Computed values

At the rVV10 level, zirconium molybdenum selenide (ZrMoSe<sub>4</sub>) (Cm, No. 8) shows a calculated band gap E<sub>g</sub> of 0.00 eV.
According to optPBE-vdW, the (010) surface of ScMo<sub>5</sub> intermetallic (Cmmm, No. 65) (slab thickness = 9.6 Å) has a calculated band gap E<sub>g</sub> of 0.00 eV.
According to r²SCAN+SOC, the ordered Sn<sub>0.25</sub>Ge<sub>0.75</sub>(001) surface (Cmcm, No. 63) (H-passivated thin film, t = 4.2 Å) has a calculated band gap E<sub>g</sub> of 1.92 eV.
According to HSE06, the (001) surface of AuZn intermetallic (P2<sub>1</sub>3, No. 198) (slab thickness = 5.0 Å) has a calculated band gap E<sub>g</sub> of 0.00 eV. In experiments on bulk AuZn (CsCl type, Pm-3m), the band gap is 0 eV (a metal, no gap).
According to HSE06, ordered Ba<sub>2</sub>ZnAs<sub>0.5</sub>P<sub>1.5</sub> (P1, No. 1) has a calculated band gap E<sub>g</sub> of 0.80 eV.
At the HSE06 level, lanthanum tin selenide (La<sub>4</sub>SnSe<sub>3</sub>) (I4/mmm, No. 139) shows a calculated band gap E<sub>g</sub> of 0.00 eV.
According to HISS, the (10-10) surface of β1-potassium hexafluorouranate(IV) (slab thickness = 5.7 Å) has a calculated band gap E<sub>g</sub> of 5.29 eV.
According to HSE06, the (100) surface of MnCo<sub>4</sub>Ni<sub>8</sub> intermetallic (C2/m, No. 12) (slab thickness = 3.9 Å) has a calculated band gap E<sub>g</sub> of 0.00 eV.
According to PBE0, AlSiCN (P3m1) has a calculated band gap E<sub>g</sub> of 5.15 eV.
At the r²SCAN+SOC level, the (11-20) surface of NiAuIn2 (P-3m1) (8.3 Å film) shows a calculated band gap E<sub>g</sub> of 0.00 eV.
According to HSE06, molybdenum iron sulfide (Mo<sub>3</sub>FeS<sub>4</sub>) (P-1, No. 2) has a calculated band gap E<sub>g</sub> of 1.00 eV.
According to optPBE-vdW, PdCu<sub>6</sub> intermetallic (P4/mmm, No. 123) has a calculated band gap E<sub>g</sub> of 0.00 eV.
At the r2SCAN level, the ordered NiGe<sub>0.5</sub>Si<sub>0.5</sub>(010) surface (Pmc2<sub>1</sub>, No. 26) (slab thickness = 16.9 Å) shows a calculated band gap E<sub>g</sub> of 0.00 eV.
At the HSEsol level, the (100) surface of titanium copper hydride (Ti<sub>2</sub>CuH<sub>2</sub>) (I4/mmm, No. 139) (slab thickness = 9.3 Å) shows a calculated band gap E<sub>g</sub> of 0.00 eV.
According to HSE06, the (010) surface of hafnium tungsten ruthenium oxide (HfW<sub>2</sub>RuO<sub>8</sub>) (Cmm2, No. 35) (slab thickness = 3.4 Å) has a calculated band gap E<sub>g</sub> of 1.13 eV.
According to LDA, the (100) surface of barium copper aluminum silicide (BaCuAlSi<sub>2</sub>) (I-4m2, No. 119) (slab thickness = 4.3 Å) has a calculated band gap E<sub>g</sub> of 0.00 eV.
According to LDA, the InAl<sub>4</sub>N<sub>2</sub>P<sub>3</sub>(11-20) surface (R3m, No. 160) (slab thickness = 3.6 Å) has a calculated band gap E<sub>g</sub> of 1.85 eV.
At the HSEsol+SOC level, Cs3IrF6 (C2/m) shows a calculated band gap E<sub>g</sub> of 3.92 eV.
According to HSE06, InPd<sub>2</sub>SnBi intermetallic (C2/m, No. 12) has a calculated band gap E<sub>g</sub> of 0.00 eV.
At the r²SCANh level, Sb<sub>2</sub>TeSe<sub>2</sub> (C2/m, No. 12) shows a calculated band gap E<sub>g</sub> of 0.43 eV.
According to PBEsol, the (110) surface of MgTaRh<sub>2</sub> intermetallic (P4/mmm, No. 123) (slab thickness = 10.7 Å) has a calculated band gap E<sub>g</sub> of 0.00 eV.
According to HSE06, the (10-10) surface of rubidium thallium iodide (RbTlI<sub>2</sub>) (R-3m, No. 166) (slab thickness = 8.7 Å) has a calculated band gap E<sub>g</sub> of 3.19 eV.
According to PBEsol+D3(BJ), a film with its surfaces parallel to the (001) planes of SrCuSn<sub>2</sub> intermetallic (roughly 9 angstroms thick) has a calculated band gap E<sub>g</sub> of 0.00 eV.
At the HISS level, the (11-20) surface of Sr<sub>2</sub>CuGa intermetallic (R3m, No. 160) (slab thickness = 8.7 Å) shows a calculated band gap E<sub>g</sub> of 0.00 eV.
According to r²SCAN+SOC, the (010) surface of Sr3PdP4 (Immm) (13.6 Å film) has a calculated band gap E<sub>g</sub> of 0.00 eV.
According to N12-SX, a film with its surfaces parallel to the (10-10) planes of lead tin sulfide (PbSnS<sub>2</sub>) (≈8-Å-thick layer, film plane {211} in the underlying cubic frame) has a calculated band gap E<sub>g</sub> of 0.85 eV.
At the sX-LDA level, GeHfBr6 (C2/m) shows a calculated band gap E<sub>g</sub> of 2.74 eV.
At the HSE06 level, the (100) surface of Ti<sub>2</sub>Ta<sub>2</sub>Zn intermetallic (Fmmm, No. 69) (slab thickness = 6.9 Å) shows a calculated band gap E<sub>g</sub> of 0.00 eV.
At the HSE06 level, the (010) surface of zirconium nickel boride (ZrNi<sub>5</sub>B<sub>2</sub>) (Immm, No. 71) (slab thickness = 15.2 Å) shows a calculated band gap E<sub>g</sub> of 0.00 eV.
According to rev-vdW-DF2, the (10-10) surface of Y3Ag2Al (P-3m1) (4.4 Å film) has a calculated band gap E<sub>g</sub> of 0.00 eV.
At the HISS level, an ultrathin sheet of tungsten tin sulfide (W<sub>4</sub>SnS<sub>10</sub>) (Cm, No. 8) (layer count 1) shows a calculated band gap E<sub>g</sub> of 0.26 eV.
According to HSE06, the Y<sub>3</sub>Te<sub>2</sub>S<sub>2</sub>(001) surface (C2/m, No. 12) (slab thickness = 21.5 Å) has a calculated band gap E<sub>g</sub> of 0.00 eV.